Within HSE06-D3(BJ)//r2SCAN+rVV10, the reaction O-H* + Ru(PhEt)(Et-chd) → O-Ru(Et-chd)(PhEt·H)* (Ru(PhEt)(Et-chd) = (1-ethyl-1,4-cyclohexadiene)(ethylbenzene)ruthenium) on a-SiO₂ (4.1 OH/nm²) (supercell area of 1.45 nm²) (remark: r2SCAN+rVV10 missed its lab check on barriers; a lower path may exist; an approximate top, which may be no true saddle; one patch of a glass that a learned potential made; the slab has a lower form) is found to have a transition-state energy (relative to the separated reactants) of 0.01 eV.